Calculations on a Mo atom (bonded to 2 O and 2 Cl, and to 2 O of the surface) of intact adsorbed MoO2Cl2 on bare (010)-oriented β-Ga2O3 surface (0.73 nm⁻² coverage) with PBEsol ΔSCF on r2SCAN+rVV10 geometries (remark: its lab check passed, but had no case like this; the surface is metastable, as it has a lower form; its calibration, in a metal, may not carry over; at best metastable, as a reacted form is lower; less sure, as electrons probably drifted into a level that the hole pulls down; functionals disagree widely; less sure for a transition metal in a compound) yield a Mo 3d5/2 core-level binding energy (CLBE, from the surface's pre-adsorption vacuum level, aligned to one measured peak) of 237.77 eV. With ωB97M-V/SMD//B3LYP-D4, we obtain for the Si(OH)3-NH2 + H3PO4 reaction in water (Si–N bond breaking, silicon nitride cluster model) (1 M etchant, 6 more waters treated explicitly, associative channel) (remark: this method missed its lab check; the vibrations don't confirm a saddle) an electronic energy of TS1 (Si–O bond formation) relative to the isolated reactants of -80.8 kJ/mol. With RPBE//rev-vdW-DF2, we obtain for Al(CH3)* on Al/Rh-terminated RhAl(110) with 5.9 Al(CH3)/nm² preadsorbed (supercell area of 1.01 nm²) (remark: the same calculation in rev-vdW-DF2 missed its lab check on clean surfaces) a formation energy E_f with respect to solid aluminum and gaseous CH4 and H2 of 0.78 eV and a change in adsorbate binding energy from the clean surface (positive = weakened, negative = strengthened) of 1.42 eV. Calculations on a Ga dangling bond (backed by three N) with added SH near the interface of Al2O3 on Al0.25Ga0.75N(0001) (0.8 Å into the Al0.25Ga0.75N from interface 1, the Ga face, (0001), of Al0.25Ga0.75N against Al2O3) with HISS (remark: one site in one model; shallow levels aren't counted; a lower structure may be missing; the passivant also bonds to other atoms; the passivant doesn't stay bonded at the defect; the defect moves or rebonds away from this site; a nearby site is lower; a lower state of another sort isn't counted; its depth differs with its charge) yield a stable charge state at the VBM of Al0.25Ga0.75N of 2 e and a most stable defect charge when the Fermi energy is at the bottom of the Al0.25Ga0.75N conduction band of 0.00 e. With r2SCAN ΔSCF on r2SCAN+rVV10 geometries, we obtain for a W atom (bonded to 5 Cl, and to 2 Mo of the surface) of intact adsorbed WCl5 on bare Mo(110) (coverage 0.89 per nm²) (remark: its lab check passed, but had no case like this; its calibration, in a metal, may not carry over; at best metastable, as a reacted form is lower; less sure for a transition metal in a compound) a W 4f7/2 core-level binding energy relative to EF (calibrated against one experimental peak) of 31.60 eV. With r2SCAN, we obtain for the Y atom at the [1-210]-axis symmetric tilt grain boundary on the (10-11) plane of hcp Ru (areal solute density 1/0.66 nm⁻²) (remark: only its sign was checked against measurements) a Rice-Wang change in cleavage work per impurity atom (negative when embrittling), impurity left in place on cleavage of -2.40 eV and a ΔW_sep per unit area, no solute redistribution after cleavage of -0.58 J/m^2. Calculations on the transition state for diffusion of O into the Si/Ti-terminated Ti5Si3(0001) surface (2.1 O atoms/nm², between its most stable site up to 2.15 Å deep and that 2.15 to 4.3 Å deep) with rev-vdW-DF2 yield a vertical position of O above the clean surface's outermost atoms of -2.65 Å, a minimum O–Ti interatomic distance of 1.89 Å and a Bader charge on O of -1.29 e. With rev-vdW-DF2, we obtain for an ordered monolayer of the alcohol C18H38O (R-OH → RO* + ½ H2, R = octadecyl) on unfunctionalized TiN(100) (molecular coverage 4.48 nm⁻², 2 per periodic cell) a N_gauche in the tails of 0 per cell, an average number of bonds formed with the substrate of 1 per molecule and an average distance from the adsorbate's O to the surface Ti atoms it is bonded to of 1.83 Å. With r2SCAN, we obtain for an O atom (bonded to 2 In and 2 Zn; to 2 In and 1 Zn without the defect; 3.36 Å from the defect) at interstitial H (charge -1; as a hydroxyl; nearest metals In at 2.7 Å, Zn at 2.7 Å, Zn at 2.7 Å, Ga at 2.9 Å and Zn at 3.0 Å) in amorphous In-Ga-Zn oxide (In:Ga:Zn = 2:1:2) (remark: such values missed their lab check; a learned potential made the glass; metals trap two of the electrons, and in HSE06 such forms are almost never as stable as charge +1; includes a lasting rearrangement of the glass) a C_Q (e²qQ/h) of ¹⁷O of 2.90 MHz and a η (EFG) of 0.13. With LAK on r2SCAN geometries, we obtain for an O atom (bonded to 4 In; to 3 In and 1 Ga without the defect; 3.67 Å from the defect) at an O vacancy (charge +2; the missing O was bonded to 2 In and 1 Ga; nearest metals In at 2.0 Å, In at 2.1 Å, Ga at 2.4 Å, In at 2.9 Å and Ga at 3.4 Å) in amorphous In-Ga mixed oxide with a molar In-to-Ga ratio of 2:1 (remark: such values missed their lab check; a learned potential made the glass; includes a lasting rearrangement of the glass) a C_Q (e²qQ/h) of ¹⁷O of -3.00 MHz. Calculations on an O atom (bonded to 1 Ga and 3 Zn; 2.55 Å from the defect) at an O vacancy (charge +2; the missing O was bonded to 1 Ga and 3 Zn; nearest metals Ga at 2.1 Å, Zn at 2.4 Å, Zn at 2.4 Å, Zn at 2.6 Å and Zn at 3.3 Å) in amorphous Ga-Zn mixed oxide with a molar Ga-to-Zn ratio of 1:2 with r2SCAN (remark: not checked against measurements; a learned potential made the glass; includes a lasting rearrangement of the glass; without the cell's charged background, about 0.2 eV higher per unit of positive charge; with the core hole its sign may differ) yield an initial-state O 1s binding energy relative to the average for oxygen in the defect-free film of 0.81 eV and an initial-state O 1s core-level binding energy shift relative to the same atom in the defect-free structure of 0.30 eV. Calculations on the reaction Ir(MeCp)(chd)* → Ir(chd)* + (MeCp)* on Ir(211) precovered with 7.7 CO per nm² (1.82 nm² cell, chd: 1,3-cyclohexadiene) with r2SCAN+rVV10//rev-vdW-DF2 (remark: the same calculation in rev-vdW-DF2 missed its lab check on clean surfaces' barriers; an adsorbate's ring lies on the surface, and has nearly left its metal) yield an ETS − EIS, with the adsorbed reactant as initial state of 0.14 eV. With harmonic transition-state theory on optB88-vdW//rev-vdW-DF2, we obtain for the dissociation of adsorbed Al(CH3)2Cl into adsorbed Al(CH3)2 and Cl on CH3-precovered Al/Ni-terminated NiAl(110) (7.5 CH3/nm²) (supercell area of 0.94 nm²) (remark: the same calculation in rev-vdW-DF2 missed its lab check on clean surfaces' barriers; the layer has a lower arrangement that the search missed; the barrier may be far too high, as the path may not begin at the reactant's lowest pose; the layer rearranges into a higher form than its reference, and a lower one may exist; any barrier to entering the layer is left out) a log10(sr) at 300 °C, with sr the reactive sticking coefficient without blocking by the layer of -9.0. Calculations on TiCl adsorbed on Al-terminated Al3Ti(110) precovered with 10.7 C per nm² (supercell area of 1.4 nm²) with rev-vdW-DF2 (remark: this method missed its lab check on clean surfaces; the surface itself rearranges; an adsorbed state may be short-lived; the layer has a lower arrangement that the search missed; may include a further rebuilding of the surface) yield a formation energy E_f with respect to solid titanium and gaseous HCl and H2 of -3.69 eV. With r2SCAN, we obtain for an O atom (bonded to 1 Ga and 2 Zn; to 2 Ga and 2 Zn without the defect; 2.16 Å from the defect) at interstitial H (charge +1; as a hydroxyl; nearest metals Ga at 2.5 Å, Zn at 2.6 Å, Ga at 3.2 Å, Zn at 3.3 Å and Ga at 3.3 Å) in amorphous Ga-Zn oxide (Ga:Zn = 2:1) (remark: such values missed their lab check; a learned potential made the glass; includes a lasting rearrangement of the glass; the sign means little, as η is near 1) a C_Q (e²qQ/h) of ¹⁷O of 3.20 MHz and a η (EFG) of 0.98. Calculations on the gas-phase dissociation La(NEtMe)2(OH)⁺ → La(NEtMe)2 + OH⁺ with ωB97M-V//ωB97X-D3(BJ) (remark: not checked against measurements) yield an energy change on dissociation at 0 K of 11.92 eV. With optB86b-vdW on r2SCAN geometries, we obtain for the Rh interstitial in diniobium nitride (space group P-31m) (remark: not checked against measurements; a lower, disordered structure isn't counted) a solution energy of Rh relative to bulk Rh of 5.13 eV. With HSE06 ΔSCF on r2SCAN+rVV10 geometries, we obtain for a surface O atom (bonded to 3 Al, and to Ti of the adsorbate; 2.6 Å below the adsorbate-free surface's top heavy atom; one of 3 alike) beside the adsorbed product of the step O-H* + Ti(OiPr)4 → O-Ti(OiPr)3* + iPrOH on chlorinated α-Al2O3(0001), with 5.1 terminal Cl and 5.1 bridging OH per nm² (coverage 0.73 per nm²) (remark: its lab check passed, but had no case like this; the product may have lower forms) an O 1s core-level binding energy (CLBE, from the surface's pre-adsorption vacuum level, aligned to one measured peak) of 538.38 eV and an O 1s BE shift from the substrate signal of 0.31 eV. Calculations on gaseous SiCl2(NMe2) (name: dichloro(dimethylamido)silicon) with binary-encounter-Bethe (BEB) theory on G0W0 levels//ωB97X-D3(BJ) (remark: not checked against measurements) yield a total ionization cross section at an incident electron energy of 70 eV of 18.3 Å², a total ionization cross section at an incident electron energy of 100 eV of 17.5 Å², a total ionization cross section at an incident electron energy of 200 eV of 13.6 Å², a total ionization cross section at an incident electron energy of 500 eV of 7.79 Å² and a total ionization cross section at an incident electron energy of 1000 eV of 4.68 Å². With transition-state theory with Eckart tunneling on ωB97M-V//ωB97X-D3(BJ), we obtain for the gas-phase abstraction SiH3N(CH3)2 + CF3 → SiH3N(CH2)(CH3) + CHF3 a log10 of the fraction of collisions leading to reaction at 100 °C (high-pressure limit) of -6.2, a log10 of the fraction of collisions leading to reaction at 200 °C (high-pressure limit) of -6.0, a log10 of the fraction of collisions leading to reaction at 300 °C (high-pressure limit) of -5.7 and a log10 of the fraction of collisions leading to reaction at 400 °C (high-pressure limit) of -5.6. With DD-r2SCAN, we obtain for a complex of B incorporated on the C sublattice and Mg incorporated on the Si sublattice in 4H-silicon carbide (space group P6_3mc) (most favourable atomic arrangement for each defect charge) (remark: not checked against measurements) a P_min (q = -1, EF at VBM), lowest principal value of the elastic dipole tensor Pij (P > 0 for expansion) of 6.0 eV, a median eigenvalue of Pij for q = -1 and EF = Ev (positive = lattice expansion) of 19.8 eV and a most positive principal value of the elastic dipole tensor for charge state -1, Fermi level pinned at the VBM (positive for an expansive defect) of 24.8 eV. Calculations on an extra Ga atom in amorphous Ta3N5 (charge +3, mean over cells) with r2SCAN (remark: not checked against measurements; a learned potential made the glass; a lower path may be missing) yield an activation barrier for moving 10 Å from the ground-state site of 3.45 eV. Calculations on V_O with added H near the a-La2O3/a-SiO2 interface (6.0 Å into the a-SiO2 from interface 1) with HSE06 (remark: one site in one model) yield a spin-only total magnetic moment of the supercell, charge state 0 of 1 μ_B, a shortest bond distance from the H atom, to a neighbouring Si, charge state 0 of 1.463 Å, an intrinsic atomic orbital charge, H atom, q = 0 of -0.18 e and a largest Hirshfeld-projected spin on any one atom, an Si atom, charge state 0 of 0.64 μ_B. Calculations on the reaction CuCl(CO)2* + H* (on O) → Cu vacancy holding 1 H + CuCl(CO)2(g) at a top Cu atom (originally bonded to 1 O) on (111)-oriented Cu2O with a clean surface (1.24 nm² supercell) with rev-vdW-DF2//r2SCAN+rVV10 (remark: not checked against measurements; a state may be metastable; its electronic state is in doubt) yield an energy required for desorption of the etch product of 2.22 eV. With r2SCAN+rVV10//rev-vdW-DF2, we obtain for Rh(acac)(CO)2 adsorbed on Rh(211) precovered with 5.6 CH3 per nm² (1.78 nm² cell, acac: acetylacetonate) (remark: the same calculation in rev-vdW-DF2 missed its lab check on clean surfaces; the slab's lower magnetic state isn't used) an adsorbate binding energy (negative = attractive) of -2.97 eV. Calculations on a complex of N incorporated on the O sublattice and Sr incorporated on the Hf sublattice in ordered Hf0.5Zr0.5O2 (space group Pc) (ordered phase of the alloy, minimum-energy defect configuration at each q) with DD-r2SCAN (remark: not checked against measurements) yield a P_min (q = +1, EF at VBM), lowest principal value of the elastic dipole tensor Pij (P > 0 for expansion) of 14.5 eV, a median eigenvalue of Pij for q = +1 and EF = Ev (positive = lattice expansion) of 18.7 eV and a most positive principal value of the elastic dipole tensor for charge state +1, Fermi level pinned at the VBM (positive for an expansive defect) of 27.5 eV. Calculations on Be hopping between interstitial positions in hafnium (space group P6_3/mmc) with r2SCAN yield a Be magnetic moment in the lowest-energy configuration of 0 μ_B, a relaxation volume in the lowest-energy state of 12.9 Å3 and a minimum Be-Hf distance in the ground state of 2.35 Å. With ωB97X-D3(BJ), we obtain for the pre-reactive complex of Cl with Sc(N(CH3)2)3 ahead of the gas-phase abstraction to Sc(CH3NCH2)(N(CH3)2)2 + HCl (doublet spin state) a S − ΣS(free reactants) at 298 K, 1 bar of -107.3 J/(mol K), a length of the additional Sc-Cl bond between the two reactants of 2.37 Å, a MBO of the extra Sc–Cl bond between the two reactants of 0.95, a q_Hirshfeld (first reactant fragment) of 0.34 e and a sum of atomic spin populations over the first reactant of 1.00. Calculations on a complex of Si incorporated on the Hf sublattice and Ta incorporated on the Hf sublattice in monoclinic hafnia (space group P2_1/c) (q = -1) with r2SCAN (remark: such values missed their lab check) yield an initial-state O 1s ΔBE referenced to the defect-free host (1 atom, distance to defect center 3.2 Å, algebraic minimum over 2 nonequivalent sites at that distance) of -0.85 eV, an initial-state O 1s core-level binding energy shift relative to the pristine crystal for an atom 3.2 Å from the defect center (higher value of 2 inequivalent site types at that distance) of -0.73 eV, an initial-state chemical shift of the oxygen 1s binding energy for one atom 3.4 Å from the centre of the defect, referenced to the perfect lattice of -0.34 eV, an initial-state chemical shift of the oxygen 1s binding energy for one atom 3.5 Å from the centre of the defect, referenced to the perfect lattice of 0.01 eV, an initial-state chemical shift of the oxygen 1s binding energy for one atom 3.7 Å from the centre of the defect, referenced to the perfect lattice of 0.12 eV and an initial-state chemical shift of the oxygen 1s binding energy for one atom 4.0 Å from the centre of the defect, referenced to the perfect lattice of 0.12 eV. Calculations on the aqueous cleavage of the Ge-Ge bond of GeH3-GeH3 (a cluster model of germanium) by water (helped by H3PO4) (direct mechanism with no adduct intermediate, 3 additional explicit waters, etchant concentration 1 mol/L) with LC-ωPBE-D3(BJ)/SMD//B3LYP-D4 (remark: this method missed its lab check) yield a Gibbs free energy of the reactant complex relative to the separated reactants at 25 °C of 21.0 kJ/mol, a G_rel of TS1 (Ge-O formation, Ge-Ge scission, H transfer, T = 25 °C, isolated reactants as zero) of 187.6 kJ/mol, a ΔG of the intermediate vs. separated reactants (bond broken, new group bound to the center, 25 °C) of 184.8 kJ/mol, a ΔG(TS2, 2 H transfers) vs. separated reactants at 25 °C of 181.1 kJ/mol and a ΔGPC relative to isolated reactants (T = 25 °C) of 37.9 kJ/mol. Calculations on H interstitial in amorphous In-Al-Zn-O (In:Al:Zn = 3:1:2) with HISS (remark: a learned potential made the glass; not checked against measurements; leaves out levels buried in the valence band; some of its traps are shallow in r2SCAN, and may ionise in a larger cell) yield a standard deviation of the filled Kohn-Sham defect-level position over sites, q = -1, as OH beside two trapped electrons of 0.51 eV. With ωB97X-D3(BJ), we obtain for the gas-phase reaction Ru(C2H5)Cp(CO)2 + C6H5OH → Ru(OC6H5)Cp(CO)2 + C2H6 (second reactant: a molecular model of a phenolic hydroxyl; surface modeled: an oxidised carbon mask, or a resist) a ΔS_rxn at 298 K and 1 bar of -22.8 J/(mol K) and a ZPE contribution to the enthalpy of reaction of -3.9 kJ/mol.